Computed values

YC (space group C2/m) by vdW-DF3-opt2 -> volume per atom 17.7 Å³/atom
BeLi3Na3O4 (space group P63mc) by r2SCAN -> formation energy -1.84 eV/atom